[HSE06 hybrid DFT] (10-1)-oriented InSb3S6 surface [P21/m, No. 11], S (out of SbS) termination above In and S, from the bulk band edges: VBM depth below vacuum = 6.32 eV
[r2SCAN+U] (101)-oriented dicalcium manganate surface [I4/mmm, No. 139], O termination above Ca, from the bulk band edges: VBM depth below vacuum = 5.55 eV
[r2SCAN meta-GGA] YCrO4 [I41/amd], (100) surface, ending in O over YCrO2: mean tensile surface stress (τ11 + τ22)/2 = 1.3 N/m
[r2SCAN meta-GGA] (110)-oriented magnesium phosphide surface [Ia-3, No. 206], Mg3P termination above 2 P, from the bulk band edges: VBM depth below vacuum = 5.22 eV